Computed values

gaseous Al(acac)Cl2, 10 Pa in 100 Pa of N2, acac: acetylacetonate
functional: unimolecular rate theory on ωB97M-V//PBE0-D3(BJ)
remark: this method missed its lab check on main-group rates; faster routes may be missing
log10 of an upper bound on the total one-step unimolecular decomposition rate in s⁻¹ (100 °C): -28.6
log10 of an upper bound on the total one-step unimolecular decomposition rate in s⁻¹ (200 °C): -18.0

gaseous Al(CH3)Cl2, 10 Pa in 100 Pa N2
functional: unimolecular rate theory on ωB97M(2)//PBE0-D3(BJ)
remark: the same calculation in ωB97M-V missed its lab check on main-group rates
log10 of an upper bound on the total one-step unimolecular decomposition rate in s⁻¹ (100 °C): -31.9
log10 of an upper bound on the total one-step unimolecular decomposition rate in s⁻¹ (200 °C): -21.5